Calculated properties

crystal  space group  theory  result
SrAcPd2  Amm2  r2SCAN meta-GGA  orbital-resolved DOS at E_F for Sr 4d (eV⁻¹ per Sr atom) 0.42; orbital-resolved DOS at E_F for Ac 6d (eV⁻¹ per Ac atom) 0.80; orbital-resolved DOS at E_F for Ac 5f (eV⁻¹ per Ac atom) 0.11; orbital-resolved DOS at E_F for Pd 4d (eV⁻¹ per Pd atom) 0.093
triclinic Cu3Ag intermetallic  P-1  r2SCAN meta-GGA  shortest Cu–Cu distance 2.47 angstrom; shortest Cu–Ag distance 2.61 angstrom